DFT results

| crystal | symmetry | case | theory | remark | result |
|---|---|---|---|---|---|
| intermetallic Zr₃Ga₅ | Cmcm, no. 63 | Hg substituting for Ga (site 1 of 3), 1 in 20 | DFT-HSE06 | - | ΔE_sub 1.00 eV |
| As1 Se2 | C2, no. 5 | two-dimensional structure, 2 layers | r2SCAN+D3(BJ) | - | cleavage energy E_cl 0.33 J/m2 |
| intermetallic TiRuFeAl | F4̄3m, no. 216 | Os substituting for Ru, 1 in 8 | PBEsol+DMFT | - | maximum dynamically screened moment of a d shell in the paramagnetic state 0.673 Bohr magnetons; instantaneous d-shell moment (maximum over sites) 1.824 Bohr magnetons |
| (110)-oriented elpasolite Rb₂NaCrF₆ surface | - | 5.9 Å film | DFT-r2SCAN | - | E_vac − E_CBM 1.87 eV |
| intermetallic CaPdIn₄ | P2₁/m, no. 11 | neutral In vacancy defect (next to 3 Ca, 6 In and 3 Pd), 24-atom cell | DFT-PBEsol | - | DOS within ~0.4 eV of E_F 0.434 states/eV per atom |
| TaNbP₂ (tantalum niobium phosphide) | Pm, no. 6 | - | mTASK | - | DOS within ~0.4 eV of E_F 0.423 states/eV per atom |
| (112̄0)-oriented intermetallic Co₃Cu₄ surface | R3m, no. 160 | 6.2 Å film | DFT-r2SCAN | - | mean nearest-neighbor separation 2.401 Å; film thickness measured between the outermost atomic centers 4.932 Å; minimum interatomic distance 2.325 Å |
| Mg2Si | Fm-3m | (311) surface, 5.7 Å film | DFT-PBEsol | - | vacuum work function 4.32 eV |
| BeCdHgS₃ (beryllium cadmium mercury sulfide) | P3m1, no. 156 | - | DFT-r2SCAN | - | calculated E_g^dir 1.225 eV |
| Pt₉Pd₂Sb (platinum palladium antimonide) | P4/mmm, no. 123 | Au substituting for Pd, 1 in 8 | r2SCAN-L | - | DOS within ~0.4 eV of E_F 1.181 states/eV per atom |
| Ba2 Se1 Te1 | R3̄m, no. 166 | Bi substituting for Te, 1 in 7 | DFT-PBEsol | - | cell spin magnetic moment 1 Bohr magnetons; maximum site-projected spin moment 0.493 Bohr magnetons |
| K₂RuBr₆ (potassium ruthenium bromide) | C2/m, no. 12 | (001) facet, 11.8 Å film | r2SCAN+D3(BJ) | - | maximum site-projected spin moment 1.500 Bohr magnetons |
| orthorhombic Pt₃Si | - | Sn substituting for Si, 1 in 8 | MS1 | doubtful: it includes the strain energy of another functional's geometry | ΔE_sub 1.10 eV |
| (101)-oriented α-cristobalite germanium oxide surface | - | 8.2 Å film | DFT-PBEsol | - | ionisation energy 8.51 eV |
| VWAsP | Pmn21 | (100) surface, 9.8 Å film | DFT-HSE06 | - | DOS within ~0.2 eV of E_F 0.394 states/eV per atom |
| intermetallic ZrTa₂Al₄ | I4/mmm, no. 139 | neutral Zr on the Al site, 28-atom cell | DFT-r2SCAN | - | avg. 1NN radial relaxation around the defect (+ outward, − inward) 0.069 Å; maximum host-atom displacement 0.258 Å |